First-principles data

r2SCAN-D4//ωB97X-D3(BJ) run on gas-phase ligand exchange Rh(hfac)(CO)2 + AlH3 → RhH(CO)2 + AlH2(hfac), hfac: hexafluoroacetylacetonate (remark: not checked against measurements) finished: ΔH_rxn at 298 K = -76.3 kJ/mol
r2SCAN-D4//PBE0-D3(BJ) run on gas-phase reaction POF3 → PF3 + O (remark: not checked against measurements) finished: enthalpy of reaction at 298 K = 554.7 kJ/mol
r2SCAN-D4//ωB97X-D3(BJ) run on addition channel of the gas-phase RuO4 + NH3 reaction leading to RuO3(NH2)(OH) (remark: not checked against measurements; a species has a lower, rearranged form) finished: ΔH_rxn at 298 K = 89.2 kJ/mol
CCSD(T)//PBE0-D3(BJ) run on the gas-phase reaction SiH3(iBu) → SiH2 + isobutane finished: enthalpy of reaction at 298 K = 216.8 kJ/mol
PBE0-D3(BJ)//ωB97X-D3(BJ) run on gas-phase reaction Zr(N(CH3)2)4 + HOSiH2OSiH2OH → Zr(OSiH2OSiH2OH)(N(CH3)2)3 + HN(CH3)2, second reactant: a molecular model of a pair of neighbouring silanols; surface modeled: silica (remark: not checked against measurements; a species has a lower, rearranged form) finished: ΔH_rxn at 298 K = -117.3 kJ/mol
ωB97M-V//PBE0-D3(BJ) run on gas-phase reaction RuI3 → RuI2 + I (remark: not checked against measurements; spin-orbit coupling is treated only roughly) finished: enthalpy of reaction at 298 K = 132.9 kJ/mol
PBE0-D3(BJ) run on gas-phase reaction Ru(cod)(CO)3 → Ru(CO)3 + cod, cod: 1,5-cyclooctadiene (remark: not checked against measurements) finished: enthalpy of reaction at 298 K = 242.7 kJ/mol, reaction entropy change, ΔS_r, at 298 K and 1 bar = 208 J/(mol K)
ωB97M(2)//PBE0-D3(BJ) run on gas-phase reaction P(OiPr)3 + H2O → P(OH)(OiPr)2 + iPrOH (remark: not checked against measurements) finished: enthalpy of reaction at 298 K = 12.8 kJ/mol
ωB97M-V//ωB97X-D3(BJ) run on gas-phase reaction HfCl4 + Si(NH2)4 → Hf(NH2)Cl3 + SiCl(NH2)3, second reactant: a molecular model of an amino group; surface modeled: silicon nitride (remark: not checked against measurements; the pair has a much lower bound form, so the molecule may stay on the site instead) finished: ΔH_rxn at 298 K = 33.0 kJ/mol, free enthalpy of reaction Δ_rG at 100 °C and 1 bar = 9.7 kJ/mol, free enthalpy of reaction Δ_rG at 200 °C and 1 bar = 3.4 kJ/mol, free enthalpy of reaction Δ_rG at 300 °C and 1 bar = -2.8 kJ/mol, free enthalpy of reaction Δ_rG at 400 °C and 1 bar = -9.1 kJ/mol
optB88-vdW//PBE0-D3(BJ) run on gas-phase reaction Al(N(CH3)2)2(EtCp) → Al(cyclo[C(CH2CH2)CHCHCHCH])(N(CH3)2) + HN(CH3)2 (remark: not checked against measurements) finished: enthalpy of reaction at 298 K = 138.0 kJ/mol
ωB97M-V//PBE0-D3(BJ) run on gas-phase reaction GaH2(SMe) → GaH + MeSH (remark: not checked against measurements) finished: enthalpy of reaction at 298 K = 146.5 kJ/mol, free energy change ΔG for the reaction at 298 K, 1 bar = 106 kJ/mol, free energy change ΔG for the reaction at 500 K, 1 bar = 78 kJ/mol, free energy change ΔG for the reaction at 700 K, 1 bar = 51 kJ/mol
PW6B95-D3(BJ)//ωB97X-D3(BJ) run on ligand-exchange pathway from Pt(CH3)2(CO)2 + SiH2Cl2 to Pt(CH3)Cl(CO)2 + SiH2ClCH3 in the gas phase (remark: not checked against measurements) finished: ΔH_rxn at 298 K = -15.4 kJ/mol
PBE0-D3(BJ) run on the gas-phase reaction Al(CH3CH(CH2)CH3)2(dmap) → Al(CH3CH(CH2)CH3)(dmap) + CH3CH(CH2)CH3, dmap: 1-dimethylamino-2-propoxide (remark: not checked against measurements) finished: enthalpy of reaction at 298 K = 329.5 kJ/mol, reaction entropy change, ΔS_r, at 298 K and 1 bar = 213 J/(mol K)
ωB97M-V//ωB97X-D3(BJ) run on gas-phase activation of H2O by Rh(acac)(CO) to give the oxidative-addition product RhH(acac)(OH)(CO), acac: acetylacetonate (remark: this method missed its lab check on transition metals' reaction enthalpies) finished: ΔH_rxn at 298 K = -25.4 kJ/mol, free enthalpy of reaction Δ_rG at 100 °C and 1 bar = 31.1 kJ/mol, free enthalpy of reaction Δ_rG at 200 °C and 1 bar = 46.2 kJ/mol, free enthalpy of reaction Δ_rG at 300 °C and 1 bar = 61.1 kJ/mol, free enthalpy of reaction Δ_rG at 400 °C and 1 bar = 75.9 kJ/mol
PBE0-D3(BJ) run on gas-phase reaction Ru(Me-amd)3 + H2O → Ru(OH)(Me-amd)2 + HMe-amd, Me-amd: N,N'-dimethylacetamidinato (remark: not checked against measurements) finished: enthalpy of reaction at 298 K = 102.9 kJ/mol, ΔS(298 K, 1 bar) for the reaction = 49 J/(mol K)
ωB97M(2)//PBE0-D3(BJ) run on gas-phase reaction Rh(hfac)(cod) + H2 → RhH(cod) + Hhfac, cod: 1,5-cyclooctadiene, hfac: hexafluoroacetylacetonato (remark: not checked against measurements) finished: enthalpy of reaction at 298 K = 217.7 kJ/mol